Relaxed structures from a DFT study of Zn on Al's site near the interface of amorphous Al2O3 on amorphous InGa3Zn2O8

They can include metastable forms and reference structures, such as a clean host or a free molecule. Learned potentials proposed many of the starting structures, and made any amorphous part.

A periodic cell (Al51Ga30In10O158Zn21, net moment 1 μB), relaxed in r2SCAN:
270
Lattice="11 0 0 0 11 0 0 0 25.3497" pbc="T T T"
Ga 8.318 3.953 0.237
O 7.86 8.919 0.229
O 0.242 9.858 0.273
In 2.502 3.884 0.485
Zn 3.556 0.681 0.698
Ga 9.583 8.974 0.923
Ga 5.483 5.194 1.026
Zn 7.965 0.965 1.108
O 5.58 7.235 1.084
Ga 3.349 7.341 1.07
O 3.63 5.476 1.218
O 1.457 7.701 1.231
O 5.631 3.152 1.28
In 10.978 6.127 1.264
O 8.964 5.341 1.351
O 8.889 2.722 1.601
O 2.889 2.261 1.725
O 3.246 10.097 1.724
O 0.264 0.887 1.806
Zn 10.896 2.782 1.802
Zn 1.389 9.728 1.905
O 8.94 10.482 2.041
O 6.378 0.418 2.154
O 0.737 4.408 2.373
O 9.858 7.738 2.356
Ga 5.911 2.084 2.69
O 5.987 5.433 2.865
Zn 8.296 6.426 2.864
O 3.806 7.831 2.85
Ga 10.205 0.261 3.238
Zn 8.612 3.721 3.237
Ga 5.572 7.266 3.177
O 7.247 7.958 3.317
In 7.211 9.985 3.432
Ga 2.751 1.986 3.508
Ga 3.756 9.806 3.459
O 0.339 9.768 3.619
O 7.229 2.489 3.943
O 0.966 6.677 3.918
O 4.569 2.508 3.95
Zn 4.756 4.565 3.992
Ga 10.714 8.006 3.985
O 2.774 0.302 4.122
Ga 1.232 4.785 4.121
O 9.984 1.853 4.237
O 8.74 5.219 4.359
O 5.348 9.819 4.371
Zn 2.808 7.099 4.45
O 1.678 2.906 4.633
O 3.071 5.144 4.74
O 8.688 10.688 4.817
O 5.051 7.221 5.104
O 2.893 8.913 5.116
Ga 8.292 1.546 5.174
Zn 1.543 10.329 5.156
Ga 5.472 2.429 5.62
O 5.897 4.235 5.691
O 10.042 7.983 5.664
Zn 10.732 2.859 5.838
O 0.509 4.68 5.879
Ga 4.611 8.866 5.957
O 6.663 1.114 6.092
In 7.819 4.971 6.248
Zn 4.821 5.897 6.416
O 8.773 2.844 6.495
In 2.439 3.866 6.573
Zn 10.743 6.309 6.628
In 9.137 9.593 6.661
O 0.474 10.305 6.695
O 4.027 2.422 6.777
O 4.553 10.451 6.993
O 7.108 9.167 7.17
Ga 6.328 10.807 7.405
O 0.972 2.423 7.452
O 9.19 5.739 7.529
O 1.349 7.048 7.471
O 6.33 6.039 7.643
Ga 0.837 8.734 7.749
Zn 1.524 0.552 7.773
O 3.672 5.103 7.763
O 4.226 8.057 7.806
O 8.845 0.247 8.073
Ga 4.459 1.927 8.486
In 8.064 2.224 8.476
O 10.11 8.854 8.477
O 6.15 1.19 8.691
Zn 2.901 6.718 8.706
Ga 3.873 9.798 8.673
In 6.206 7.841 8.764
O 2.015 9.589 8.823
O 3.178 0.734 8.92
Ga 5.453 4.846 8.925
O 7.135 4.006 9.047
Ga 0.387 2.734 9.207
Zn 8.781 5.124 9.286
O 9.671 3.229 9.54
O 5.532 9.733 9.596
O 0.253 0.878 9.726
O 4.527 3.313 9.68
O 1.627 3.968 9.806
Ga 9.602 10.923 9.773
Ga 9.518 7.912 9.925
O 4.885 6.314 9.964
O 7.788 7.355 9.997
Zn 1.911 0.048 10.359
O 10.054 6.235 10.411
Zn 6.341 0.252 10.554
O 8.237 1.01 10.558
O 2.089 6.949 10.59
Ga 3.094 3.37 10.817
O 9.828 9.482 10.991
In 0.759 5.405 11.183
O 3.031 9.799 11.258
O 2.475 1.762 11.485
In 9.195 2.598 11.668
Zn 7.901 6.319 11.734
Ga 4.495 6.369 11.762
Ga 2.224 8.298 11.866
O 5.345 1.04 12.03
O 3.55 4.696 12.037
O 0.042 3.537 12.058
O 8.232 4.458 12.115
O 6.132 6.899 12.419
Zn 3.7 0.18 12.463
O 10.32 1.061 12.803
Ga 1.092 1.564 12.75
Ga 9.898 9.131 12.843
O 3.537 7.492 12.941
O 8.56 7.843 12.976
O 0.678 8.361 12.989
O 0.688 5.674 13.287
O 2.002 0.061 13.445
Ga 6.214 1.883 13.373
Ga 6.796 8.259 13.52
O 8.059 2.12 13.602
O 6.019 3.694 13.649
O 6.626 10.056 13.746
Al 0.207 4.079 13.834
Zn 4.135 4.14 13.753
Al 7.868 4.099 13.807
O 1.424 2.793 14.019
Al 0.758 7.095 14.269
O 9.755 10.045 14.434
Ga 9.492 0.959 14.567
O 9.579 4.02 14.564
O 7.551 5.62 14.772
Al 3.798 7.524 14.771
O 4.252 5.728 14.989
O 5.566 1.383 15.09
O 5.813 7.64 15.066
O 3.435 9.321 15.061
Al 2.074 10.5 15.086
O 2.155 6.845 15.259
O 10.401 7.319 15.339
Al 6.536 10.87 15.279
O 3.358 3.456 15.502
Al 5.928 5.817 15.592
Al 8.831 6.532 15.693
Al 1.567 2.529 15.794
O 0.885 4.32 15.822
Al 2.588 5.162 15.844
O 8.122 0.397 15.897
O 10.619 1.917 15.874
Al 10.016 9.037 15.95
O 2.386 0.964 16.015
O 0.762 9.694 16.003
Al 4.872 2.724 16.139
O 8.323 8.248 16.057
Al 9.92 3.592 16.346
O 5.903 4.153 16.45
O 5.81 9.842 16.485
Al 6.652 8.249 16.706
Al 4.147 9.385 16.697
O 8.213 2.899 16.93
O 9.107 5.216 16.891
O 4.171 7.679 17.022
O 6.785 6.406 17.145
Al 7.432 4.455 17.31
Al 8.091 1.239 17.458
O 4.444 1.978 17.637
O 2.697 5.32 17.594
O 3.035 10.23 17.649
O 1.687 2.599 17.74
Al 1.276 9.674 17.723
Al 2.822 1.059 17.894
O 10.293 9.169 18.047
Al 2.989 6.999 18.135
O 10.471 3.507 18.162
O 1.535 8.003 18.167
O 6.665 0.657 18.329
Al 1.336 4.354 18.367
O 6.961 8.593 18.432
O 9.479 0.833 18.479
Al 0.053 1.822 18.496
O 1.043 0.241 18.551
O 0.282 5.784 18.569
Al 10.883 7.505 18.849
Al 9.611 5.104 18.884
Al 7.381 6.891 18.885
O 7.669 4.815 19.026
O 9.133 6.916 19.011
Al 5.261 1.615 19.198
Al 9.546 10.258 19.35
Al 6.506 10.117 19.368
O 3.537 0.991 19.653
O 4.888 9.39 19.745
O 3.563 6.815 19.777
O 6.036 2.999 20.1
O 1.999 4.236 20.1
O 6.101 6.477 20.054
O 0.596 1.913 20.203
O 8.053 10.044 20.264
Al 1.109 0.176 20.462
Al 6.386 4.747 20.455
O 5.847 0.552 20.635
O 9.978 4.773 20.598
O 0.29 7.669 20.574
O 2.269 9.792 20.61
Al 5.025 7.834 20.675
Al 3.937 10.568 20.695
Al 3.019 5.526 20.843
O 10.559 10.354 20.751
Al 1.325 3.045 21.279
Al 0.046 6.056 21.366
Al 6.665 1.95 21.483
O 4.462 4.759 21.54
Al 1.831 8.208 21.519
O 6.332 8.503 21.753
O 7.443 4.776 21.876
O 1.777 6.255 21.863
O 3.672 8.093 21.926
Al 7.673 9.545 21.949
O 8.374 2.282 22.001
Al 9.161 4.203 22.149
O 1.108 0.431 22.262
O 2.737 2.509 22.295
O 0.207 3.699 22.439
O 4.017 10.959 22.51
Al 10.723 10.205 22.579
Al 4.194 3.45 22.698
O 9.885 6.114 22.666
O 9.211 9.072 22.717
O 7.172 0.039 22.933
O 5.696 2.528 22.851
O 0.911 8.845 23.027
Al 2.565 0.856 23.07
Zn 6.642 5.696 23.29
Al 8.468 1.27 23.473
Al 9.361 7.49 23.55
Al 4.241 8.072 23.553
Al 5.462 10.877 23.63
O 10.013 0.458 23.893
O 9.288 3.945 24.025
O 5.261 6.743 23.972
Al 0.047 3.893 24.145
O 7.772 7.14 24.188
O 5.375 9.259 24.299
O 4.074 3.589 24.448
O 2.103 0.563 24.712
O 2.906 8.047 24.691
O 7.567 1.969 24.842
Al 5.733 2.683 24.812
Al 1.107 8.38 24.791
O 5.057 1.001 24.899
O 6.624 4.524 24.965
O 0.975 5.109 25.005
O 10.395 7.627 24.988
Al 6.394 7.93 25.002
O 0.459 2.551 25.195
Al 0.393 0.718 25.258

A periodic cell (Al51Ga30In10O158Zn21, charge +1), relaxed in HSE06:
270
Lattice="11 0 0 0 11 0 0 0 25.3497" pbc="T T T"
Ga 8.385 3.959 0.164
O 5.607 7.013 0.157
O 7.913 9.456 0.212
In 2.446 3.849 0.285
O 0.309 9.996 0.29
Zn 3.583 0.756 0.699
Zn 7.561 0.366 0.754
Ga 5.442 4.993 0.943
Ga 9.606 9.155 0.945
O 3.629 5.442 1.046
Ga 3.209 7.255 1.038
O 8.928 5.527 1.077
O 5.668 3.088 1.239
In 10.925 6.233 1.272
O 1.425 7.774 1.251
O 8.926 2.891 1.569
Zn 10.881 2.972 1.607
O 0.306 1.089 1.704
O 2.904 2.366 1.681
O 3.282 10.201 1.784
Zn 1.436 9.835 1.907
O 6.263 0.334 2.214
O 8.982 10.591 2.159
O 0.611 4.547 2.403
O 9.811 7.854 2.361
Ga 6.008 2.059 2.672
O 5.904 5.554 2.684
Zn 8.258 6.452 2.701
O 3.938 7.786 2.662
O 7.111 8.031 2.807
Ga 10.284 0.469 3.124
Zn 8.643 3.711 3.254
Ga 5.568 7.302 3.36
Ga 2.783 2.083 3.464
Ga 3.863 9.982 3.483
In 7.294 9.982 3.452
O 0.358 9.915 3.595
O 7.268 2.473 3.93
O 4.618 2.566 3.876
Zn 4.747 4.604 3.899
O 0.914 6.793 3.916
Ga 10.688 8.15 3.968
Ga 1.216 4.871 4.102
O 2.861 0.428 4.175
O 9.969 1.872 4.3
O 8.583 5.299 4.257
Zn 2.771 7.182 4.253
O 5.43 9.715 4.378
O 1.731 3.012 4.595
O 3.075 5.27 4.631
O 2.971 8.952 4.961
O 8.568 10.686 4.953
Zn 1.597 10.368 5.128
Ga 8.261 1.535 5.209
O 5.159 7.216 5.158
Ga 5.42 2.485 5.591
O 5.857 4.288 5.596
O 9.978 8.065 5.628
O 0.473 4.736 5.835
Zn 10.645 2.947 5.888
Ga 4.6 8.849 5.971
O 6.589 1.179 6.101
In 7.76 5.008 6.189
Zn 4.747 5.866 6.428
O 8.696 2.887 6.492
In 2.378 3.883 6.544
Zn 10.703 6.383 6.587
In 9.074 9.602 6.709
O 0.581 10.319 6.708
O 4 2.474 6.763
O 4.5 10.45 6.971
O 7.052 9.19 7.221
O 9.135 5.758 7.448
Ga 6.267 10.835 7.367
O 0.914 2.497 7.455
O 1.275 7.105 7.483
O 3.556 5.116 7.732
O 6.267 6.006 7.653
Zn 1.476 0.634 7.781
O 4.198 8.049 7.754
Ga 0.826 8.794 7.809
O 8.844 0.286 8.068
Ga 4.416 1.935 8.463
In 8.018 2.227 8.484
O 10.078 8.91 8.499
O 6.1 1.177 8.693
Zn 2.827 6.722 8.694
Ga 3.839 9.79 8.654
In 6.153 7.827 8.776
O 3.128 0.742 8.889
O 2.028 9.519 8.941
Ga 5.445 4.843 8.969
O 7.11 4 9.086
Ga 0.349 2.75 9.24
Zn 8.767 5.136 9.218
O 9.626 3.223 9.521
O 5.456 9.705 9.609
O 0.25 0.878 9.7
O 4.472 3.319 9.654
O 1.603 3.963 9.835
Ga 9.593 10.929 9.766
Ga 9.47 7.927 9.931
O 4.852 6.311 9.968
O 7.757 7.321 9.971
O 10.045 6.247 10.346
Zn 1.923 0.057 10.383
Zn 6.285 0.235 10.557
O 8.211 0.995 10.553
O 2.091 6.928 10.622
Ga 3.068 3.362 10.837
O 9.786 9.482 11
In 0.722 5.425 11.153
O 2.98 9.807 11.358
O 2.444 1.768 11.54
In 9.131 2.569 11.662
Zn 7.851 6.293 11.743
Ga 4.454 6.354 11.772
Ga 2.209 8.278 11.903
O 10.975 3.529 11.965
O 3.567 4.666 12.05
O 5.332 1.009 12.07
O 8.225 4.438 12.161
O 6.093 6.883 12.422
Zn 3.695 0.143 12.548
O 10.316 1.101 12.845
Ga 1.099 1.554 12.84
Ga 9.868 9.085 12.844
O 3.505 7.449 12.977
O 8.516 7.824 12.959
O 0.645 8.311 12.998
O 0.62 5.63 13.266
Ga 6.202 1.845 13.414
O 1.988 0.076 13.534
Ga 6.761 8.221 13.542
O 8.045 2.093 13.621
O 6.009 3.651 13.689
Al 0.059 4.038 13.675
Zn 4.137 4.128 13.778
Al 7.843 4.062 13.844
O 6.587 10.013 13.786
O 1.303 2.865 14.084
Al 0.725 7.032 14.266
O 9.744 10.014 14.425
Ga 9.471 0.937 14.588
O 9.572 4.007 14.607
O 7.531 5.574 14.81
Al 3.761 7.468 14.816
O 4.24 5.687 15.031
O 5.546 1.339 15.119
O 5.808 7.592 15.095
O 3.391 9.274 15.076
Al 2.031 10.453 15.154
O 2.115 6.752 15.255
O 10.362 7.261 15.32
Al 6.514 10.826 15.316
O 3.329 3.412 15.51
Al 5.912 5.768 15.632
Al 8.808 6.471 15.741
O 8.107 0.351 15.911
O 10.584 1.886 15.899
Al 1.485 2.496 15.855
Al 2.591 5.107 15.898
Al 9.991 8.973 15.912
O 2.321 0.936 16.048
O 0.711 9.626 16.048
O 8.317 8.2 16.086
Al 4.838 2.679 16.163
O 0.897 4.26 16.162
Al 9.918 3.56 16.407
O 5.879 4.101 16.489
O 5.784 9.79 16.517
Al 6.64 8.196 16.721
Al 4.117 9.34 16.703
O 8.197 2.849 16.939
O 9.087 5.167 16.937
O 4.126 7.634 17.002
O 6.777 6.355 17.171
Al 7.422 4.394 17.336
Al 8.092 1.194 17.471
O 4.397 1.901 17.642
O 2.735 5.305 17.635
O 2.969 10.16 17.635
O 1.643 2.501 17.816
Al 1.207 9.581 17.779
Al 2.766 0.987 17.906
O 10.304 9.081 18.146
Al 1.294 4.321 18.245
Al 2.987 6.972 18.168
O 6.657 0.604 18.333
O 10.401 3.436 18.254
O 1.509 7.925 18.259
O 6.954 8.522 18.444
O 9.473 0.785 18.502
O 1.013 0.166 18.605
Al 0.041 1.78 18.575
O 0.237 5.695 18.661
Al 7.369 6.822 18.908
Al 9.579 5.027 18.995
Al 10.864 7.408 18.99
O 7.625 4.729 19.061
O 9.104 6.83 19.105
Al 5.221 1.52 19.178
Al 6.505 10.047 19.347
Al 9.574 10.218 19.363
O 3.505 0.888 19.658
O 4.887 9.314 19.728
O 3.603 6.808 19.795
O 2.054 4.213 20.026
O 5.997 2.889 20.1
O 6.091 6.416 20.07
O 8.062 10.008 20.235
O 0.606 1.862 20.279
Al 1.137 0.109 20.478
Al 6.27 4.671 20.45
O 5.811 0.437 20.614
O 2.266 9.684 20.643
O 0.281 7.47 20.717
Al 5.048 7.787 20.679
Al 3.924 10.464 20.683
O 9.857 4.705 20.761
Al 3.068 5.474 20.791
O 10.575 10.313 20.772
Al 1.472 3.022 21.212
Al 6.645 1.803 21.423
O 4.515 4.68 21.486
Al 0.201 5.777 21.552
Al 1.843 8.095 21.56
O 6.382 8.441 21.738
O 8.35 2.188 21.908
O 7.294 4.683 21.893
O 1.95 6.232 21.899
Al 7.727 9.484 21.898
Al 8.883 3.949 22.041
O 3.754 8.059 21.988
O 2.85 2.41 22.205
O 1.155 0.361 22.274
O 0.629 3.994 22.368
O 4.024 10.876 22.512
Al 4.267 3.361 22.639
Al 10.762 10.176 22.579
O 9.262 9.054 22.69
O 5.711 2.345 22.828
O 7.224 0.014 22.853
Al 2.604 0.826 23.038
O 10.247 6.039 23.017
O 0.932 8.815 23.063
Al 8.514 1.246 23.442
Zn 6.785 5.736 23.359
Al 9.49 7.496 23.549
Al 5.509 10.932 23.526
Al 4.251 8.187 23.617
O 10.067 0.488 23.847
O 9.279 3.796 23.837
Al 0.014 4.289 23.962
O 7.822 7.207 23.992
O 5.146 6.677 24.148
O 5.504 9.287 24.212
O 4.14 3.534 24.387
O 2.153 0.706 24.699
O 7.596 1.855 24.829
Al 5.807 2.606 24.771
O 2.93 8.165 24.753
Al 1.096 8.481 24.83
O 5.146 0.921 24.922
O 6.652 4.428 24.886
Al 6.818 8.303 24.882
O 0.502 2.771 25.013
O 0.993 5.277 25.053
O 10.356 7.81 25.059
Al 0.429 0.883 25.179

A periodic cell (Al51Ga30In10O158Zn21, charge +1), relaxed in HSE06:
270
Lattice="11 0 0 0 11 0 0 0 25.3497" pbc="T T T"
Ga 8.384 3.959 0.163
O 5.606 7.013 0.155
O 7.913 9.456 0.212
In 2.446 3.849 0.283
O 0.308 9.996 0.289
Zn 3.583 0.757 0.698
Zn 7.561 0.366 0.753
Ga 5.441 4.992 0.942
Ga 9.606 9.155 0.944
O 3.629 5.443 1.046
Ga 3.208 7.255 1.037
O 8.926 5.527 1.078
O 5.667 3.088 1.238
In 10.924 6.233 1.271
O 1.425 7.775 1.251
O 8.926 2.891 1.569
Zn 10.882 2.972 1.604
O 0.306 1.088 1.703
O 2.903 2.367 1.68
O 3.282 10.202 1.784
Zn 1.435 9.839 1.905
O 6.262 0.334 2.214
O 8.981 10.592 2.159
O 0.609 4.548 2.403
O 9.81 7.855 2.361
Ga 6.008 2.059 2.671
O 5.903 5.554 2.683
Zn 8.257 6.452 2.701
O 3.937 7.787 2.662
O 7.11 8.031 2.806
Ga 10.284 0.47 3.123
Zn 8.644 3.711 3.254
Ga 5.567 7.301 3.36
Ga 2.783 2.083 3.463
Ga 3.863 9.981 3.482
In 7.293 9.982 3.451
O 0.358 9.916 3.595
O 7.267 2.473 3.93
O 4.618 2.566 3.876
Zn 4.747 4.603 3.898
O 0.913 6.793 3.917
Ga 10.687 8.151 3.967
Ga 1.216 4.871 4.101
O 2.862 0.428 4.175
O 9.968 1.871 4.301
O 8.582 5.298 4.257
Zn 2.77 7.183 4.252
O 5.43 9.715 4.379
O 1.731 3.012 4.595
O 3.074 5.27 4.629
O 2.972 8.952 4.961
O 8.567 10.686 4.953
Zn 1.598 10.369 5.127
Ga 8.26 1.534 5.21
O 5.159 7.216 5.158
Ga 5.419 2.485 5.59
O 5.856 4.288 5.596
O 9.978 8.067 5.628
O 0.471 4.736 5.833
Zn 10.643 2.947 5.889
Ga 4.601 8.849 5.971
O 6.588 1.178 6.101
In 7.759 5.006 6.189
Zn 4.747 5.864 6.428
O 8.694 2.886 6.492
In 2.377 3.884 6.544
Zn 10.703 6.384 6.585
In 9.069 9.6 6.709
O 0.584 10.321 6.708
O 3.999 2.474 6.763
O 4.498 10.45 6.971
O 7.048 9.189 7.22
O 9.135 5.758 7.447
Ga 6.266 10.835 7.369
O 0.913 2.498 7.455
O 1.273 7.106 7.482
O 3.553 5.117 7.731
O 6.266 6.005 7.654
Zn 1.478 0.636 7.781
O 4.197 8.049 7.755
Ga 0.825 8.796 7.808
O 8.841 0.285 8.068
Ga 4.415 1.936 8.463
In 8.017 2.227 8.485
O 10.077 8.911 8.498
O 6.099 1.178 8.693
Zn 2.826 6.723 8.694
Ga 3.838 9.79 8.654
In 6.152 7.827 8.777
O 3.128 0.743 8.89
O 2.028 9.518 8.941
Ga 5.446 4.843 8.971
O 7.111 4 9.089
Ga 0.35 2.751 9.241
Zn 8.768 5.136 9.218
O 9.626 3.224 9.521
O 5.456 9.706 9.608
O 0.249 0.878 9.698
O 4.471 3.32 9.654
O 1.604 3.963 9.836
Ga 9.592 10.929 9.765
Ga 9.471 7.927 9.931
O 4.852 6.311 9.968
O 7.758 7.32 9.97
O 10.048 6.248 10.342
Zn 1.922 0.057 10.384
Zn 6.284 0.236 10.559
O 8.211 0.996 10.552
O 2.093 6.929 10.623
Ga 3.069 3.361 10.839
O 9.786 9.482 10.999
In 0.723 5.426 11.153
O 2.98 9.807 11.357
O 2.443 1.767 11.541
In 9.13 2.57 11.663
Zn 7.849 6.293 11.744
Ga 4.453 6.355 11.773
Ga 2.209 8.279 11.904
O 10.973 3.53 11.964
O 5.331 1.011 12.07
O 3.566 4.666 12.05
O 8.224 4.439 12.161
O 6.091 6.887 12.421
Zn 3.694 0.143 12.55
O 10.314 1.102 12.844
Ga 1.098 1.552 12.842
Ga 9.867 9.085 12.844
O 3.504 7.45 12.978
O 8.514 7.826 12.958
O 0.644 8.31 12.998
O 0.619 5.63 13.267
Ga 6.201 1.845 13.415
O 1.987 0.074 13.535
Ga 6.76 8.223 13.543
O 8.043 2.094 13.621
O 6.009 3.652 13.688
Al 0.058 4.038 13.674
Zn 4.136 4.13 13.779
Al 7.843 4.063 13.845
O 6.586 10.014 13.787
O 1.302 2.865 14.083
Al 0.724 7.032 14.267
O 9.743 10.014 14.424
Ga 9.469 0.938 14.588
O 9.571 4.008 14.606
O 7.53 5.575 14.81
Al 3.76 7.469 14.819
O 4.24 5.687 15.032
O 5.544 1.339 15.12
O 5.807 7.592 15.095
O 3.391 9.274 15.078
Al 2.03 10.453 15.156
O 2.114 6.751 15.255
O 10.361 7.261 15.319
Al 6.512 10.826 15.318
O 3.328 3.412 15.51
Al 5.912 5.768 15.633
Al 8.807 6.471 15.742
O 8.106 0.351 15.911
O 10.583 1.886 15.899
Al 1.484 2.496 15.855
Al 2.589 5.107 15.899
Al 9.99 8.973 15.911
O 2.321 0.937 16.048
O 0.71 9.626 16.049
O 8.317 8.201 16.086
Al 4.836 2.68 16.165
O 0.895 4.26 16.163
Al 9.917 3.56 16.407
O 5.878 4.102 16.49
O 5.783 9.79 16.518
Al 6.639 8.197 16.721
Al 4.116 9.339 16.705
O 8.196 2.849 16.939
O 9.086 5.167 16.937
O 4.125 7.634 17.002
O 6.777 6.355 17.171
Al 7.421 4.394 17.337
Al 8.091 1.194 17.472
O 4.395 1.901 17.643
O 2.734 5.304 17.636
O 2.967 10.16 17.636
O 1.642 2.502 17.816
Al 1.205 9.581 17.78
Al 2.765 0.987 17.907
O 10.304 9.08 18.149
Al 1.293 4.321 18.245
Al 2.986 6.972 18.168
O 6.655 0.605 18.332
O 10.4 3.436 18.254
O 1.508 7.924 18.259
O 6.954 8.523 18.444
O 9.472 0.786 18.502
O 1.012 0.167 18.605
Al 0.04 1.78 18.576
O 0.236 5.695 18.661
Al 7.368 6.823 18.908
Al 9.578 5.026 18.996
Al 10.863 7.408 18.99
O 7.624 4.728 19.062
O 9.103 6.83 19.105
Al 5.219 1.52 19.178
Al 6.504 10.047 19.348
Al 9.573 10.218 19.363
O 3.503 0.888 19.658
O 4.886 9.313 19.727
O 3.602 6.808 19.795
O 2.054 4.213 20.026
O 5.996 2.889 20.1
O 6.09 6.416 20.069
O 8.061 10.009 20.235
O 0.605 1.863 20.279
Al 6.269 4.67 20.45
Al 1.136 0.109 20.479
O 5.809 0.437 20.614
O 2.265 9.683 20.642
O 0.28 7.469 20.718
Al 5.047 7.786 20.678
Al 3.922 10.463 20.683
O 9.857 4.705 20.761
Al 3.068 5.474 20.792
O 10.574 10.313 20.773
Al 1.472 3.022 21.212
Al 6.644 1.802 21.422
O 4.515 4.681 21.486
Al 0.201 5.776 21.551
Al 1.842 8.095 21.559
O 6.381 8.441 21.737
O 8.35 2.187 21.907
O 7.293 4.682 21.892
O 1.949 6.232 21.899
Al 7.726 9.483 21.897
Al 8.882 3.948 22.04
O 3.753 8.059 21.987
O 2.85 2.41 22.205
O 1.154 0.361 22.275
O 0.629 3.994 22.368
O 4.023 10.875 22.512
Al 4.267 3.361 22.638
Al 10.761 10.176 22.578
O 9.262 9.054 22.69
O 5.711 2.344 22.828
O 7.223 0.014 22.852
Al 2.604 0.826 23.038
O 10.247 6.038 23.017
O 0.931 8.815 23.063
Al 8.513 1.246 23.441
Zn 6.784 5.736 23.358
Al 9.49 7.496 23.549
Al 5.508 10.932 23.524
Al 4.25 8.186 23.617
O 10.066 0.488 23.847
O 9.278 3.796 23.837
Al 0.013 4.289 23.961
O 7.822 7.207 23.991
O 5.144 6.676 24.146
O 5.504 9.287 24.21
O 4.14 3.535 24.386
O 2.153 0.706 24.698
O 7.596 1.855 24.829
Al 5.807 2.606 24.77
O 2.929 8.165 24.752
Al 1.095 8.48 24.829
O 5.146 0.92 24.921
O 6.652 4.428 24.886
Al 6.819 8.304 24.88
O 0.501 2.771 25.012
O 0.992 5.276 25.053
O 10.355 7.809 25.059
Al 0.428 0.883 25.177
